Computed values

When KScIn2Br6 (R3) is calculated with GGA-PBEsol (remark: doubtful), the mean electron mass is 2.67 electron masses.

We ran r²SCAN on GaAl4As2Bi3 (I-4m2) and found that its mean electron mass is 0.03 electron masses.

When Be3CdS3Se (R3m) is calculated with DFT-LDA, the mean electron mass is 0.38 electron masses.

When Si3CO8 (C2) is calculated with TM, the mean electron mass is 0.49 electron masses.

We ran HLE16 on SnZn4Te2Se3 (Cm) (remark: doubtful) and found that its mean electron mass is 0.48 electron masses.

When NaScCu2Cl6 (R-3) is calculated with BEEF-vdW (remark: doubtful), the mean electron mass is 3.60 electron masses.

When Ir4As4Te3Se (R3) is calculated with r²SCAN, the mean electron mass is 0.37 electron masses.

We ran r²SCAN on BaSr2S3 (Immm) (remark: doubtful) and found that its mean electron mass is 0.43 electron masses.

We ran r²SCAN on Ba4AsBr4Cl (Immm) and found that its mean electron mass is 0.51 electron masses.

When Cu2GaBTeSe3 (P1) is calculated with r²SCAN, the mean electron mass is 0.14 electron masses.

When Lu3InO4F4 (P1) is calculated with GGA-PBEsol, the mean electron mass is 0.49 electron masses.

When Rb4HgP2 (R-3m) is calculated with r²SCAN, the mean electron mass is 0.30 electron masses.